DFT results

* alpha-HgI2 in P42/nmc: r²SCAN+rVV10 calculated band gap 1.37 eV; vs experimental value: band gap 2.13 eV (300 K)
* cubic Cs2TlBiBr6 (cesium thallium bismuth bromide) in Fm-3m: HSE calculated band gap 2.33 eV
* MgZnO2 in I41/amd: HSE06@PBE calculated band gap 3.78 eV; vs experimental value: Mg0.5Zn0.5O (alloy): band gap 4.5 eV (film, metastable solid solution)
* triclinic K2Li8NbVO10 in P1: HSE calculated band gap 3.80 eV
* Ba2LaCu3O7 in Pmmm, +2% biaxial strain in the (001) plane: WC calculated band gap 0.00 eV
* La5ScO9 in R3: HSE calculated band gap 5.33 eV
* beta-Si3N4, started as P63: DFT-LDA calculated band gap 4.18 eV; vs experimental value: Si3N4 (amorphous): band gap 5.0 eV (stoichiometric)
* HfSi5C4Ge2 in Pmm2: GFN1-xTB (tight binding) calculated band gap 0.00 eV
* tetragonal SnSi2Ge3 in I-4m2, +1.5% biaxial strain in the (001) plane: PBE0 calculated band gap 1.29 eV
* cubic TlSrLaWO6 in F-43m, on the lattice of KSrLaWO6: HSE06@PBE calculated band gap 3.55 eV
* Cu2ZnSnS4 in I-42m, +0.8% uniaxial strain along [001]: DFT-LDA (remark: doubtful: the gap is so narrow that the bands may be crossed or inverted) calculated band gap 0.13 eV
* Ta2O5 in Cmmm, -1.5% uniaxial strain along [010]: PBE0@PBE calculated band gap 4.58 eV; vs experimental value: unstrained Ta2O5 (phase not stated): band gap 3.9 eV
* Cs6CdZnBr10 in I-42m, +3% biaxial strain in the (001) plane: GGA-PBE calculated band gap 3.24 eV
* monoclinic intermetallic CoPt2NiAl4 in Pm, on the lattice of CoPt2NiSi4: GGA-PBE calculated band gap 0.00 eV
* tetragonal Al4AsPN2 in P-42m: PBE+D3(BJ) calculated band gap 0.00 eV
* rhombohedral ScGaAlInO6 in R3, +1.5% uniaxial strain along [0001], other dimensions held: HSE calculated band gap 4.96 eV